Simulation summary

Calculations on a V3B2 contact to GaN (0001) with DFT (r2SCAN) yield an interface energy E_int of 1.33 J m⁻².

With DFT (r2SCAN), we obtain for a Rh2Si contact to Si (111), with segregated Ba an interface energy E_int of -0.14 J m⁻².

With DFT (r2SCAN), we obtain for SrSi on Si(110), with segregated Se an interface energy E_int of -0.15 J m⁻².

Calculations on a Ni3Si contact to Si (111), with segregated Zn with DFT (r2SCAN) yield an interface energy E_int of 0.52 J m⁻².